At the RPBE//rev-vdW-DF2 level, the reaction N2H4* → 2 NH2* on Ru(0001) precovered with 3.1 Me-amd per nm² (1.59 nm² cell, Me-amd: N,N'-dimethylacetamidinate) (remark: the clean surface's cell may differ in width) shows a ΔE_a,app (covered − clean), with gas-phase reference states of 1.75 eV. According to RPBE//rev-vdW-DF2, the reaction Ir(C2H4)2(acac)* → Ir(C2H4)(acac)* + C2H4* on Ir(211) precovered with 2.2 Si per nm² (1.82 nm² cell, acac: acetylacetonate) (remark: only an estimate, as no saddle converged; the clean surface's value is doubtful; it binds differently on the clean surface) has a ΔE_a,app (covered − clean), with gas-phase reference states of 0.31 eV.